Calculated properties

1. magnesium cyanamide (MgCN2) (space group P63/mmc), +0.75% shear strain between [1-100] and [11-20]: DFT-LDA calculated smallest direct gap 3.865 eV
2. La3FeRu2Co6 (space group C2/m): HSE06 hybrid DFT density of states within about 0.4 eV of the Fermi level 0.492 states/eV per atom, spin polarisation near the Fermi level -21.25 %, largest spin moment on one atom 3.139 μB, energy of mixing from LaRuCo2 and LaFeCo2 in the R-3m structure -4.708 meV/atom
3. CoNi5 (space group Cmmm): r2SCAN meta-GGA volume 10.6 Å³/atom
4. MgCd5Se4Te2 (space group P3m1): PBEsol+U volume 29.9 Å³/atom
5. Rh4Au (space group I4/m): PET-MAD-S 1.6 (machine-learned potential) highest zone-centre vibration of the computed cell 207.8 cm⁻¹
6. cadmium telluride (CdTe), +1.6% uniaxial strain along [110]: r2SCAN meta-GGA calculated band gap 1.11 eV; vs observed: unstrained CdTe (sphalerite, F-43m): band gap = 1.5 eV (at Γ)
7. La6P4TeSe (space group C2/m): DFT (PBEsol) (remark: doubtful: it relaxed to a cell whose proportions differ from the given one's by over 8%) density of states within about 0.4 eV of the Fermi level 0.341 states/eV per atom, shear modulus (Hill average) 43.04 GPa, Young's modulus (Hill average) 108.5 GPa, highest zone-centre vibration of the computed cell 258.8 cm⁻¹, energy of mixing from La3P2Te and La3P2Se in the Immm structure 1.925 meV/atom, Poisson's ratio (Hill average) 0.261
8. RaSrBr4 (space group R-3m), +1% biaxial strain in the (0001) plane: r2SCAN meta-GGA (remark: without LO-TO splitting) top optical phonon 119 cm-1
9. CsOsF6 (space group R-3m), +1.2% shear strain between [1-100] and [11-20]: r2SCAN+D3(BJ) net moment 0.38 μB/atom
10. Ga2BAs3 (space group P3m1): r2SCAN meta-GGA volume 19.7 Å³/atom
11. Ir2GaAl (space group P4/mmm): MACE-MPA-0 (machine-learned potential) bulk modulus 255 GPa
12. BaNi3Li2 (space group P6/mmm): HSE06 hybrid DFT density of states within about 0.2 eV of the Fermi level 0.259 states/eV per atom, shear modulus (Hill average) 24.26 GPa, Young's modulus (Hill average) 63.58 GPa, elastic constant C11 96.54 GPa, elastic constant C12 44.36 GPa, elastic constant C13 28.76 GPa